Crystal  Symmetry  Case  Method  Remark  Result
VClBr3  Pmn2_1  at 1 GPa  r2SCAN+D3(BJ)  -  theoretical band gap 0.29 eV
W3NbMo2Ru3Ni3  P-1  -  PET-OMat-S (machine-learned potential)  -  transverse speed of sound in a polycrystal 2.856 km/s; elastic Debye temperature 392.7 K
Mn6Bi3Se2S  C2/m  -  r²SCAN  not the ground state  mean distance from S to its 6 nearest neighbours 2.631 Å; mean distance from Se to its 6 nearest neighbours 2.715 Å
NaInSnF6  P312  -  GW (G0W0 from HSE06)  -  theoretical band gap 6.60 eV
LiCu3TiS4  P-43m  -  PBEsol  -  elastic constant C44 23.24 GPa; Poisson's ratio (Hill average) 0.299; longitudinal speed of sound in a polycrystal 5.010 km/s; transverse speed of sound in a polycrystal 2.684 km/s; elastic Debye temperature 342.6 K
RbK4CuO2Se  P4/mmm  -  DD-r2SCANH  -  theoretical band gap 4.10 eV
chalcopyrite CuBSe2  I-42d  -3% uniaxial strain along [110]  HSE06  -  theoretical smallest direct gap 2.534 eV
LaYTa2O8  C2  -  PBEsol  doubtful  electron effective mass 1.32 m_e